Simulation summary

compound & space group & case & method & remark & result \\
\hline
Si(111), with one H on each top Si atom & - & etch step (*Si)SiHCl2 + H2O(g) → *SiH + SiHCl2(OH)(g) (H2O breaking the last Si-Si back bond), 1.15 nm² cell & HSE06-D3(BJ)//r2SCAN+rVV10 & r2SCAN+rVV10 missed its lab check on barriers & E(TS) − E(adsorbed reactants) 1.54 eV; relative TS energy (separated reactants = 0) 1.35 eV; activation energy of the reverse reaction starting from the adsorbed products 2.06 eV; overall E$_a$ (max. rise from any state to a later one, incl. desorption) 1.54 eV \\
amorphous Si$_3$N$_4$, surface groups: 4.3 NH$_2$/nm² + 4.3 NH/nm² & - & reaction NH2* + OctPO3H2 → C8H18O3P* + NH3 (OctPO3H2 = octylphosphonic acid), in-plane cell area 2.33 nm², pressure of the gas 10 Pa & transition-state theory on optB88-vdW//r2SCAN+rVV10 & r2SCAN+rVV10 missed its lab check on sticking probabilities; its edge-sharing tetrahedra may be unusually reactive; one patch of a glass that a learned potential made; other bonds change too; the slab has a lower form; with estimated vibrations & lg(k$_{rev}$/s⁻¹), T = 250 °C 4.5 \\
HCl on GaN(0001), top Ga atoms three-quarters NH$_2$-terminated and one-quarter NH$_3$-terminated & - & coverage 0.95 per nm², reacted: split into Cl (unbound) and H (on N), 1 Cl-H bond opened & HSE06-D3//r2SCAN+rVV10 & not checked against measurements; the slab has an unscreened polarization field; other products may be lower & reactive adsorption energy from the gas (negative if exothermic) -1.24 eV \\
TiO$_2$ in the rutile structure & - & (101) film at 25% of the full misfit strain on WO$_2$, space group P1 & r2SCAN+rVV10 & not checked against measurements; its symmetry isn't settled & strain energy relative to the unstrained cell 10.4 meV per formula unit; average in-plane normal stress (positive in tension) 4.1 GPa; in-plane strain ε$_a$ imposed through the basal lattice constant (tensile > 0) 1.65 %; in-plane strain ε$_c$ imposed through lattice constant c (tensile > 0) -1.51 % \\
Cp adsorbed on Rh(111) precovered with 3.0 I per nm² & - & 1.01 nm² surface supercell & r2SCAN+rVV10//rev-vdW-DF2 & the same calculation in rev-vdW-DF2 missed its lab check on clean surfaces; the slab's lower magnetic state isn't used & E$_f$ (vs. CH$_4$(g), H$_2$(g)) 4.19 eV; weakening of adsorption relative to the clean surface (positive if weaker) 0.17 eV \\
MgCu$_4$In & F$\bar{4}$3m, #216 & - & r2SCAN with spin–orbit coupling + Boltzmann transport & the same calculation in r2SCAN missed its lab check & resistivity due to electron-phonon scattering at 295 K 8.88 μΩ·cm; resistivity due to electron-phonon scattering at 373 K 11.3 μΩ·cm; resistivity due to electron-phonon scattering at 673 K 20.4 μΩ·cm \\
B$_2$H$_6$ on hydroxylated hexagonal La$_2$O$_3$(0001) at 10.0 OH nm⁻² & - & coverage 0.83 per nm², reacted: 1 of its B on 1 O, 1 of its H on 1 La, rearranged, and in the adsorbate 1 B-H bond opened, and in the surface 1 O-H bond opened and 1 O-H bond formed & HSE06-D3//r2SCAN+rVV10 & not checked against measurements; one of several forms of this termination; the surface is metastable, as it has a lower form; other products may be lower & reactive adsorption energy from the gas (negative if exothermic) -1.88 eV \\
low quartz (SiO$_2$) & - & Cu interstitial defect adjacent to a N atom occupying an O lattice site (Cu$_{\mathrm{i}}$–N$_{\mathrm{O}}$), charge +1, spin 1/2, about C1 symmetry, nucleus: O with 2 Si at 1.61 to 1.63 Å, 2.82 Å from the atom with the most spin & DFT-HSE06 & - & smallest-magnitude principal value of the ¹⁷O hyperfine tensor -0.53 MHz; principal component of A(¹⁷O) with the second-largest magnitude -0.57 MHz; largest-magnitude principal value of the ¹⁷O hyperfine tensor -4.80 MHz; core spin-polarisation contribution to A$_{iso}$(¹⁷O) 0.88 MHz \\